Simulation summary

We ran r2SCAN on hexagonal Si$_5$P$_3$H$_3$ (P6$_3$) and found that its total magnetic moment per atom is 0.00 μ_B/atom.
We ran r2SCAN on CsHo2Te3 (P63/mmc) and found that its root-mean-square Fermi speed ⟨v_F²⟩^(1/2) is 6.03 10⁵ m/s and its ω$_p$,mid/ω$_p$,min is 4.5.
When a (001) slab of tetragonal yttrium disilicate (P4$_1$2$_1$2) is calculated with r2SCAN, the ionization energy is 5.79 eV.
When rhombohedral molybdenum diboride (R-3m) is calculated with PBEsol, the total magnetic moment per atom is 0.00 μ_B/atom.
When monoclinic Cs$_3$Na$_2$TlV$_2$O$_8$ (Pm) is calculated with r2SCAN, the total magnetic moment per atom is 0.00 μ_B/atom.
We ran r2SCAN, from the optical spectrum on rhombohedral Zn$_2$Ga$_4$O$_7$F (R3m) and found that its plasma frequency ω$_p$ of the free electrons is 3.40 eV.
We ran HSE06 on cubic LiInSeS (F-43m) and found that its calculated bandgap is 1.97 eV.
We ran r2SCAN on a (10-11) slab of trigonal Sn$_2$SbTe$_3$ (P-3m1) and found that its specific surface energy is 0.04 J/m².
We ran Boltzmann equation in r2SCAN on ScGa3N4 (P63mc) (temperature: 300) and found that its κ$_l$,avg (300 K, phonon BTE, r2SCAN) is 55.00 W m-1 K-1, its lattice thermal conductivity along the least conductive direction at room temperature (r2SCAN) is 51.0 W m-1 K-1, its ratio of κ$_L$ in the most conductive direction to that in the least conductive at room temperature (Boltzmann transport, r²SCAN) is 1.21, its ⟨Γ/ω⟩ (phonon BTE, r2SCAN, 300 K) is 0.44 % and its coherence fraction κ$_C$/(κ$_P$ + κ$_C$) at room temperature from r2SCAN BTE calculations is 0.53 %.
When monoclinic YTiRuO$_6$ (P2/c) is calculated with HSE06, of the electrons alone, at long wavelengths, the optical refractive index is 2.308 and the birefringence δ is 0.428.
We ran the Boltzmann equation for a metal (r2SCAN, scaled by Ziman's formula, with PBEsol's spin-orbit correction) on Hf3ZrB4 (Pmm2) (spin-orbit: if heavy) and found that its r2SCAN Ziman electron-phonon resistivity at 77 K, SOC-corrected where applicable is 2.17 μΩ cm.
When tetragonal Li$_2$PdAu (P4/mmm) is calculated with r2SCAN, the bulk modulus K is 70 GPa.
We ran r2SCAN on tetragonal KAgAl$_2$Te$_4$ (I4$_1$/acd) and found that its volume per atom is 34.9 Å³ per atom.
When a (110) slab of monoclinic KAgTa$_2$Si$_4$O$_{14}$ (P2$_1$) is calculated with r2SCAN (remark: may be polar), the specific surface energy is 1.30 J/m².
We ran PBEsol on a (101) slab of monoclinic La$_2$Si$_2$ON$_4$ (P2$_1$) and found that its specific surface energy is 1.20 J/m².
When cubic Cs$_2$SnBr$_3$F$_3$ (P2$_1$3) is calculated with r2SCAN, the volume per atom is 31.3 Å³ per atom.
We ran r2SCAN on a (210) slab of cubic rubidium auride (Fm-3m) and found that its specific surface energy is 0.19 J/m².
When KCo2S2 (I4/mmm) is calculated with r2SCAN, the heat of formation is -0.74 eV/atom.
When orthorhombic Ag$_2$GaVO$_2$(AsO$_4$)$_2$ (Pna2$_1$) is calculated with r2SCAN+rVV10, the crystal density is 5.22 g cm⁻³, the formation energy with respect to competing phases is 18 meV/atom and the cohesive energy per atom is 4.59 eV/atom.
When trigonal thallium selenite (P-3) is calculated with HSE06, on the structure from r2SCAN+rVV10, the electronic contribution to the relative permittivity at the HSE06 level is 4.33.
We ran HSE06 on orthorhombic InGe$_3$As$_3$Se (F222) and found that its calculated smallest direct gap is 0.91 eV, its crystal density is 5.14 g cm⁻³ and its formation energy with respect to competing phases is 104 meV/atom.
We ran HSE06 on rhombohedral Zn$_2$GaSbO$_6$ (R3) and found that its calculated bandgap is 3.48 eV.
We ran r2SCAN on Cu3Mg4Hg4Ga3Te14 (C222) (temperature: 300) and found that its isotope-pure κ$_{ph}$ at room temperature, averaged over directions (BTE, r2SCAN) is 1.03 W m-1 K-1, its four-phonon (4ph) share of scattering among the phonons responsible for heat transport at room temperature from the Peierls–Boltzmann equation in r2SCAN is 26.9 % and its r2SCAN BTE mean free path Λ$_{50}$ at 50% thermal conductivity accumulation at room temperature is 13.6 nm.
When orthorhombic Rb$_2$Pd$_3$Te$_4$ (Fmmm) (temperature: 300) is calculated with Boltzmann equation in the hybrid HSE06, the direction-averaged lattice thermal conductivity κ$_{lat}$ at room temperature from the HSE06 phonon BTE is 0.44 W m-1 K-1, the smallest principal value of the HSE06 BTE lattice thermal conductivity tensor at room temperature is 0.18 W m-1 K-1, the ratio of maximum to minimum directional lattice thermal conductivity at room temperature from the Boltzmann transport equation with HSE06 is 3.33, the average phonon linewidth-to-frequency ratio at room temperature from the Boltzmann transport equation with HSE06 is 4.20 % and the relative coherence contribution to the lattice thermal conductivity at room temperature (BTE, HSE06) is 15.00 %.
We ran r2SCAN on orthorhombic hafnium monoboride (Cmcm) and found that its bulk modulus K is 203 GPa.
We ran PBEsol on tetragonal Li$_2$PdH$_4$ (I4/mmm) and found that its total magnetic moment per atom is 0.00 μ_B/atom.
We ran r2SCAN+rVV10 on CsAlSb4 (Pnma) (temperature: 300) and found that its phonon thermal conductivity κ$_{ph}$ in the direction where it is highest, from the Boltzmann equation with r2SCAN at room temperature is 3.25 W m-1 K-1, its isotope-pure κ$_{ph}$ at room temperature, averaged over directions (BTE, r2SCAN) is 1.61 W m-1 K-1, its four-phonon (4ph) share of scattering among the phonons responsible for heat transport at room temperature from the Peierls–Boltzmann equation in r2SCAN is 13.0 %, its r2SCAN BTE mean free path Λ$_{50}$ at 50% thermal conductivity accumulation at room temperature is 18.1 nm, its κ$_{lat}$ along the a axis at room temperature from the phonon Boltzmann equation in r2SCAN is 0.78 W m-1 K-1 and its b-axis lattice thermal conductivity at room temperature from the Boltzmann transport equation with r2SCAN is 3.25 W m-1 K-1.
When tetragonal ordered Ga$_{0.2}$Al$_{0.8}$As (I-4) (temperature: 300) is calculated with r2SCAN, the lattice thermal conductivity along the c axis at room temperature (BTE, r2SCAN) is 44.26 W m-1 K-1.
We ran Boltzmann equation in PET-MAD, on a structure that the potential relaxed and DFT didn't on rhombohedral Ag$_6$Cd$_3$Sb$_4$Se$_9$S$_3$ (R3) (temperature: 300) and found that its MLIP-BTE average phonon linewidth normalized by frequency at room temperature is 11.48 %.
When trigonal BaMgZnP$_2$ (P3m1) is calculated with r2SCANh, the heat of formation is -0.99 eV/atom.
We ran r2SCAN on monoclinic Tl$_2$Ta$_4$O$_{11}$ (C2/c) and found that its bulk modulus K is 182 GPa.
We ran HSE06 on hexagonal copper(I) sulfide (P6$_3$/mcm) and found that its total magnetic moment per atom is 0.00 μ_B/atom.